Crystal, Space group, Functional, Absorption of a small sphere in water (400 to 700 nm) [μm²/μm³], Absorption of a small sphere in water (700 to 1350 nm) [μm²/μm³]
hexagonal Th₇Ni₃, #186, DFT-r2SCAN, 12, 2.4
tetragonal SrAg₂SnGe, #107, DFT-r2SCAN, 16, 12
cubic Zr₃Al₂O, #213, DFT-r2SCAN, 13, 4.9
Cr2Al, P-3m1, DFT-r2SCAN, 9.7, 2.8